First-principles data

* monoclinic ordered Hg0.5Zn0.5S0.75Se0.25 in Cm, no. 8, (010) face, 10.0 Å thick: WC (remark: doubtful: it includes the strain energy of another functional's geometry) surface formation energy 0.36 J/m²
* cubic Al1 Co1 Cu1 Ta1 in F-43m, no. 216, (110) face, 8.4 Å thick: WC (remark: doubtful: it includes the strain energy of another functional's geometry) surface formation energy 2.52 J/m²
* rhombohedral Al3 Hf2 Ir1 in R-3m, no. 166, neutral Al_Hf center, relative to the pure elements, supercell of 24 atoms: PET-OMAD-S (machine-learned potential) energy of formation 0.80 eV
* LuCo3B2 in P6/mmm, neutral Co vacancy, 36-atom cell: DFT (PBEsol) D(E) averaged from about 0.4 eV below to about 0.4 eV above EF 0.582 states/eV per atom